Computed values

r²SCAN run on Mg3N2 (P63/mmc), at 600 K finished: single-grain lattice thermal conductivity κ_l (a axis, 100 nm grain) = 4.2 W/(m K), lattice contribution to the thermal conductivity along b within one grain of size 100 nm = 4.2 W/(m K), κ_L along c in a single 100 nm grain = 5.8 W/(m K)
r²SCAN+rVV10 run on tetragonal ErAgTe2 (P-421m), evaluated at temperature T = 300 K finished: single-grain lattice thermal conductivity κ_l (a axis, 100 nm grain) = 0.96 W/(m K), lattice contribution to the thermal conductivity along b within one grain of size 100 nm = 0.96 W/(m K), κ_L along c in a single 100 nm grain = 0.71 W/(m K)
r²SCAN+U run on MnAlIrO6 (P-31c), at 300 K (remark: metallic, and in good metals electrons carry most of the heat; the lattice part leaves out scattering by electrons, so may be too high) finished: single-grain lattice thermal conductivity κ_l (a axis, 100 nm grain) = 7.3 W/(m K), lattice contribution to the thermal conductivity along b within one grain of size 100 nm = 7.3 W/(m K), κ_L along c in a single 100 nm grain = 5.4 W/(m K)
r²SCAN+rVV10 run on orthorhombic CsCeCdSe3 (Cmcm), evaluated at temperature T = 300 K finished: single-grain lattice thermal conductivity κ_l (a axis, 100 nm grain) = 1.4 W/(m K), lattice contribution to the thermal conductivity along b within one grain of size 100 nm = 0.42 W/(m K), κ_L along c in a single 100 nm grain = 0.94 W/(m K)
r²SCAN run on monoclinic Sc2S3 (C2/m), evaluated at temperature T = 600 K finished: single-grain lattice thermal conductivity κ_l (a axis, 100 nm grain) = 2.3 W/(m K), lattice contribution to the thermal conductivity along b within one grain of size 100 nm = 2.2 W/(m K), κ_L along c in a single 100 nm grain = 1.9 W/(m K)
r²SCAN+rVV10 run on tetragonal RbMnP (P4/nmm), evaluated at temperature T = 300 K finished: single-grain lattice thermal conductivity κ_l (a axis, 100 nm grain) = 4.9 W/(m K), lattice contribution to the thermal conductivity along b within one grain of size 100 nm = 4.9 W/(m K), κ_L along c in a single 100 nm grain = 1.1 W/(m K)
r²SCAN run on tetragonal Gd2Ge2O7 (P41212), evaluated at temperature T = 300 K finished: single-grain lattice thermal conductivity κ_l (a axis, 100 nm grain) = 2.3 W/(m K), lattice contribution to the thermal conductivity along b within one grain of size 100 nm = 2.3 W/(m K), κ_L along c in a single 100 nm grain = 2.6 W/(m K)
r²SCAN+rVV10 run on monoclinic Pt2CrSe6 (C2/m), evaluated at temperature T = 600 K (remark: metallic, and in good metals electrons carry most of the heat; the lattice part leaves out scattering by electrons, so may be too high) finished: single-grain lattice thermal conductivity κ_l (a axis, 100 nm grain) = 0.62 W/(m K), lattice contribution to the thermal conductivity along b within one grain of size 100 nm = 6.8 W/(m K), κ_L along c in a single 100 nm grain = 2.0 W/(m K)
r²SCAN+U run on monoclinic Fe(SeO3)F (P21/c), evaluated at temperature T = 600 K finished: single-grain lattice thermal conductivity κ_l (a axis, 100 nm grain) = 1.9 W/(m K), lattice contribution to the thermal conductivity along b within one grain of size 100 nm = 1.6 W/(m K), κ_L along c in a single 100 nm grain = 2.5 W/(m K)
r²SCAN+rVV10 run on tetragonal ZnIn2Se4 (P-42m), evaluated at temperature T = 600 K finished: single-grain lattice thermal conductivity κ_l (a axis, 100 nm grain) = 1.9 W/(m K), lattice contribution to the thermal conductivity along b within one grain of size 100 nm = 1.9 W/(m K), κ_L along c in a single 100 nm grain = 1.9 W/(m K)
r²SCAN+rVV10 run on monoclinic CuTeSeCl (P21/c), evaluated at temperature T = 300 K finished: single-grain lattice thermal conductivity κ_l (a axis, 100 nm grain) = 1.2 W/(m K), lattice contribution to the thermal conductivity along b within one grain of size 100 nm = 1.1 W/(m K), κ_L along c in a single 100 nm grain = 0.67 W/(m K)
r²SCAN+rVV10 run on tetragonal AgAlGeSe4 (I-4), evaluated at temperature T = 300 K finished: single-grain lattice thermal conductivity κ_l (a axis, 100 nm grain) = 1.1 W/(m K), lattice contribution to the thermal conductivity along b within one grain of size 100 nm = 1.1 W/(m K), κ_L along c in a single 100 nm grain = 1.2 W/(m K)